DFT results

Formula	Space group	System	Theory	Remark	Result
TaW2N3	P31m	-	vdW-DF2	-	density of states within about 0.4 eV of the Fermi level 0.660 states/eV per atom
SrMg2As2O8	R-3, #148	-	MACE-MPA-0 (machine-learned potential)	without LO-TO splitting	highest zone-center phonon 857 cm⁻¹
ordered Cs0.4Na0.6H	C2/m, #12	-	r²SCAN	doubtful	electron effective mass 0.55 electron masses
TlBiTe2	R3m, #160	-	PBEsol	doubtful	lattice thermal conductivity along the c axis at 300 K 0.805 W/(m K)
Heusler FeCo2Ge	-	uniaxially strained by +1.6% along [111], zero transverse strain	HSE06	-	lowest optical phonon at the zone centre (negative if imaginary) 188.6 cm⁻¹
Cs2Rb2TeHI	Imm2, #44	-	HSE06	-	density 3.628 g/cm³; mean distance to the nearest neighbour 3.275 Å; lattice constant a 5.668 Å; lattice constant b 5.713 Å; lattice constant c 19.57 Å; mean distance from Cs to its nearest neighbour 3.365 Å
KRhTe2	C2/m, #12	-	PBEsol	-	highest zone-centre vibration of the computed cell 201.3 cm⁻¹
Ga3SbNAs3	Amm2, #38	-	BEEF-vdW	-	formation energy 0.07 eV per atom